First-principles data

Crystal, System, Functional, Remark, Bond dissociation energy at 0 K [eV]
gas-phase dissociation CH3C≡CH → CH3CC + H, parent molecule: propyne, PBE0-D3(BJ)//ωB97X-D3(BJ), not checked against measurements, 5.63
reaction GeCl3Br(g) → GeCl3(g) + Br(g), -, ωB97M-V//ωB97X-D3(BJ), not checked against measurements, 3.09
reaction ZnCl(NSi2H6)(g) → Zn(NSi2H6)(g) + Cl(g), -, PBE0-D3(BJ)//ωB97X-D3(BJ), not checked against measurements, 4.46
gas-phase dissociation Ni(dmap)2 → Ni(dmap) + dmap, dmap: 1-dimethylamino-2-propoxo, ωB97M-V//ωB97X-D3(BJ), not checked against measurements; the double hybrid and the other functionals disagree, 4.51
PH2 + NH2 dissociation channel of the isolated PH2(NH2) molecule, -, CCSD(T)//ωB97X-D3(BJ), not checked against measurements, 3.16
the gas-phase dissociation GeH2(NMe2)2 → GeH2(NMe2) + NMe2, -, PBE0-D3(BJ)//ωB97X-D3(BJ), not checked against measurements, 2.82
SnH2 + H2O dissociation channel of the isolated SnH2(OH2) molecule, -, CCSD(T)//ωB97X-D3(BJ), not checked against measurements, 0.45
the gas-phase dissociation GeCl2(SMe2) → GeCl(SMe2) + Cl, -, B2GP-PLYP-D3(BJ)//ωB97X-D3(BJ), not checked against measurements, 4.00
gas-phase diatomic ZrCl dissociating to Zr + Cl, -, r²SCAN-D4//ωB97X-D3(BJ), not checked against measurements; a ground state's spin is unsure; an atom's spin-orbit lowering may be too small, 5.09
gas-phase dissociation IrCp(OH2) → IrCp + H2O, -, PBE0-D3(BJ)//ωB97X-D3(BJ), not checked against measurements; a ground state's spin is unsure, 0.88
gas-phase dissociation TaCl2(OMe) → TaCl(OMe) + Cl, -, r²SCAN-D4//ωB97X-D3(BJ), not checked against measurements; a ground state's spin is unsure, 4.81
gas-phase dissociation SnH(OMe) → Sn(OMe) + H, -, PBE0-D3(BJ)//ωB97X-D3(BJ), not checked against measurements, 2.57
gas-phase dissociation IrMe(CO)2 → IrMe(CO) + CO, -, ωB97M-V//ωB97X-D3(BJ), not checked against measurements, 1.97
the gas-phase dissociation AlCl(OH) → AlCl + OH, -, CCSD(T)//ωB97X-D3(BJ), not checked against measurements, 3.40
the gas-phase dissociation MoO2Cl(OMe) → MoOCl(OMe) + O, -, PBE0-D3(BJ)//ωB97X-D3(BJ), not checked against measurements, 6.12
Mo(PF3)3 + PF3 dissociation channel of the isolated Mo(PF3)4 molecule, -, r²SCAN-D4//ωB97X-D3(BJ), not checked against measurements, 1.56